Simulation summary

According to vdW-DF3-opt1, monoclinic K4Si2As3P (space group Cm) has a volume of 28 Å³/atom. At the SevenNet-l3i5 (machine-learned potential) level, rhombohedral CoTiSi4 (space group R-3m) shows a volume of 15 Å³/atom. According to r2SCAN, tetragonal CuTiHf (space group I4mm) has a volume of 17 Å³/atom. According to PET-OMat-S (machine-learned potential), La5AgZn4 (space group P4/mmm) has a volume of 27 Å³/atom. According to HSE06, monoclinic K4RbF5 (space group C2/m) has a volume of 20 Å³/atom. According to MACE-MPA-0 (machine-learned potential), tetragonal ZnTi5Sb2 (space group I4/mcm) has a volume of 18 Å³/atom. According to r2SCAN, MgCd3S3Se (space group P3m1) has a volume of 26 Å³/atom. At the r2SCAN+rVV10 level, tetragonal Co3WTi4 (space group P4/mmm) shows a volume of 14 Å³/atom. At the PBEsol level, tetragonal AlGa2CuSr (space group I-4m2) shows a volume of 19 Å³/atom. According to PET-OMAD-S (machine-learned potential), monoclinic AlGaSSe2 (space group Cc) has a volume of 23 Å³/atom. According to MACE-MPA-0 (machine-learned potential), FeNiPt (space group Cmcm) has a volume of 13 Å³/atom. According to rev-vdW-DF2, trigonal InSiS3 (space group P-31m) has a volume of 22 Å³/atom. According to r2SCAN, tetragonal Ga2NiRhSr (space group I-4m2) has a volume of 19 Å³/atom. According to PBEsol, monoclinic Ga2Mn2Y2B (space group C2/m) has a volume of 16 Å³/atom. According to LDA, cubic SnNiNb (space group F-43m) has a volume of 17 Å³/atom. According to AM05, tetragonal KHI2 (space group I4/mcm) has a volume of 36 Å³/atom. At the r2SCAN level, rhombohedral CuCrTi3Te8 (space group R3m) shows a volume of 27 Å³/atom. At the r2SCAN level, trigonal Zn3MgSSe3 (space group P3m1) shows a volume of 23 Å³/atom. According to PBEsol, monoclinic Al2Si2SO5 (space group Cm) has a volume of 12 Å³/atom. According to MACE-MPA-0 (machine-learned potential), monoclinic SnPb2CaTe2S2 (space group P2/m) has a volume of 30 Å³/atom. At the PBEsol level, Ta4NbV2 (space group P21/m) shows a volume of 16 Å³/atom. At the SevenNet-l3i5 (machine-learned potential) level, Ga4AlN2AsP2 (space group Pm) shows a volume of 17 Å³/atom. According to r2SCAN, TaNbMo2C4 (space group Cm) has a volume of 11 Å³/atom. According to MACE-MPA-0 (machine-learned potential), monoclinic Ag3Au2Mg2 (space group C2/m) has a volume of 18 Å³/atom. At the r2SCAN level, monoclinic Ga3InP3As (space group Pm) shows a volume of 22 Å³/atom. At the SevenNet-l3i5+D3(BJ) (machine-learned potential) level, monoclinic GaAgOS (space group P21/c) shows a volume of 18 Å³/atom. At the PBEsol level, monoclinic GaBaLiP2 (space group C2/m) shows a volume of 21 Å³/atom. At the SOGGA level, Co2NbGe2 (space group I4/mmm) shows a volume of 13 Å³/atom. According to PBEsol, tetragonal SnNi2Pu2 (space group P4/mbm) (remark: not the ground state) has a volume of 19 Å³/atom. According to r2SCAN, monoclinic Pb3S2Se (space group P21/m) has a volume of 28 Å³/atom. According to PBEsol, Li2TlICl2 (space group I-42m) has a volume of 26 Å³/atom. At the PBEsol level, monoclinic Cd4ZnSe2Te3 (space group Cm) shows a volume of 30 Å³/atom.